We ran optB88-vdW//rev-vdW-DF2 on the reaction of adsorbed RuF₅ with adsorbed B to give adsorbed RuF₄ and adsorbed BF on Ru(0001) pre-covered with 23.6 B atoms per nm² (1.02 nm² of surface per periodic cell) (remark: the same calculation in rev-vdW-DF2 missed its lab check on clean surfaces' barriers; the layer has a lower arrangement that the search missed; the surface itself rearranges; the search may have missed a lower arrangement of the layer; only an estimate, as no saddle converged) and found that its coverage-induced shift of the transition-state energy from its clean-surface value, both relative to the gas phase is -1.15 eV.
When the reaction Mo(CH2CHCH2)Cp(CO)2* → Mo(CH2CCH2)Cp(CO)2* + H* on Mo(321) precovered with 6.6 CO per nm² (1.67 nm² cell) is calculated with rev-vdW-DF2 (remark: this method missed its lab check on clean surfaces' barriers; the barrier may be far too high, as the path may not begin at the reactant's lowest pose; the clean surface was searched harder than the layer), the coverage-induced shift of the transition-state energy from its clean-surface value, both relative to the gas phase is 1.91 eV.
When the reaction Rh(CH2CHCHCH2)(Cp)* → Rh(CH2CHCHCH)(Cp)* + H* on Rh(111) precovered with 10.2 O per nm² (slab cell with a surface area of 1.57 nm²) is calculated with r2SCAN+rVV10//rev-vdW-DF2 (remark: the same calculation in rev-vdW-DF2 missed its lab check on clean surfaces' barriers; the slab's lower magnetic state isn't used; it binds differently on the clean surface), the coverage-induced shift of the transition-state energy from its clean-surface value, both relative to the gas phase is 2.23 eV.
We ran rev-vdW-DF2 on the elementary step CH$_3$OH* ⟶ CH$_3$O* + H* on an Ir(111) surface precovered with hexafluoroacetylacetonate at 1.9 nm⁻² (1.61 nm² cell, hfac: hexafluoroacetylacetonate) (remark: this method missed its lab check on clean surfaces' barriers; the barrier may be too high, as the path starts above the reactants' lowest state; the clean surface's cell may differ in width) and found that its coverage-induced shift of the transition-state energy from its clean-surface value, both relative to the gas phase is 0.12 eV.